First-principles data

crystal & symmetry & case & theory & result \\
\hline
Ti$_{3}$Ir$_{3}$GeSi$_{2}$ & P-62m, hexagonal & same cell size and shape as Ti$_{3}$Co$_{3}$GeSi$_{2}$ & RPBE & density of states within about 0.2 eV of the Fermi level 0.536 states/eV per atom \\
Ba$_{3}$ZrTi$_{2}$Se$_{9}$ & P4mm, tetragonal & - & DFT-PBEsol & energy of formation -1.50 eV/atom \\